Computed values

HSE06 predicts that CaCdPd(010) [Pnma, #62] (8.6 Å thick layer) has an E_vac − E_F of 3.42 eV.

r2SCAN gives a (010)-oriented film of CrV (slab thickness ca. 10 Å, Miller indices {110} in the underlying cubic lattice, W substitution at the outermost Cr positions) an E_vac − E_F of 5.25 eV.

r2SCAN+rVV10 predicts that the (110) surface of MoNiCu2 [P4mm] (3.7 Å film) has an E_vac − E_F of 4.62 eV.

r2SCAN gives AlIr8(001) [I4/mmm, #139] (5.8 Å thick layer) an E_vac − E_F of 5.35 eV.

mBEEF predicts that the (010) surface of TiAl [Pmma] (5.8 Å film) has an E_vac − E_F of 4.11 eV.

PBEsol predicts that the (001) surface of BaPd8P2 [C2/m] (7.5 Å film) has an E_vac − E_F of 4.87 eV.

r2SCAN predicts that CrGaRuV(110) [F-43m, #216] (6.3 Å thick layer) (remark: doubtful) has an E_vac − E_F of 4.63 eV.

HISS gives N5Ti6(110) [C2/m, #12] (12.8 Å thick layer) an E_vac − E_F of 3.17 eV.

r2SCAN+rVV10 predicts that HfMoO4(100) [Cmmm, #65] (6.7 Å thick layer) has an E_vac − E_F of 5.08 eV.

HSE06 predicts that the (10-10) surface of Ru5Ir [P-62m] (8.1 Å film) has an E_vac − E_F of 4.32 eV.

r2SCAN+rVV10 predicts that a two-dimensional (2D) nanosheet of Se4SnZr [P2/m, #10] (2-layer) (remark: doubtful) has an E_vac − E_F of 6.19 eV.

PBEsol predicts that AgSe3Sn2(010) [Immm, #71] (5.7 Å thick layer) has an E_vac − E_F of 4.70 eV.

MS0 predicts that the (11-20) surface of Sc2PBi [R3m] (7.4 Å film) has an E_vac − E_F of 3.87 eV.

HSE06 predicts that LaPt2SiZn(100) [P4/nmm, #129] (8.4 Å thick layer) has an E_vac − E_F of 3.58 eV.

r2SCAN predicts that BaIr4La8(110) [C2/m, #12] (8.2 Å thick layer) has an E_vac − E_F of 2.61 eV.

HSE06 gives Al4PtSi(10-10) [R-3m, #166] (3.7 Å thick layer) an E_vac − E_F of 4.60 eV.

vdW-DF3-opt1 gives Ca3Sn(0001) [P63/m, #176] (11.0 Å thick layer) an E_vac − E_F of 3.19 eV.

PBEsol predicts that Al2Ga2PSb3(010) [Cm, #8] (6.3 Å thick layer) (remark: doubtful) has an E_vac − E_F of 4.95 eV.

PBEsol predicts that CuMg5Rh6(001) [Immm, #71] (19.4 Å thick layer) has an E_vac − E_F of 4.22 eV.

HSE12 gives CuRh(110) [I41/amd, #141] (11.7 Å thick layer) an E_vac − E_F of 4.59 eV.

BLYP gives FePd3(100) [I4/mmm, #139] (5.8 Å thick layer) an E_vac − E_F of 4.31 eV.

LDA predicts that BaGeInPd2(100) [P4/nmm, #129] (4.5 Å thick layer) has an E_vac − E_F of 2.98 eV.

PBEsol predicts that a (100)-oriented film of Cr5Mn (slab thickness ca. 13 Å, Miller indices {100} in the underlying cubic lattice, Fe substitution at the outermost Cr positions) (remark: doubtful) has an E_vac − E_F of 4.28 eV.

r2SCAN+SOC gives NbTa2(100) [I4/mmm, #139] (9.8 Å thick layer) an E_vac − E_F of 3.69 eV.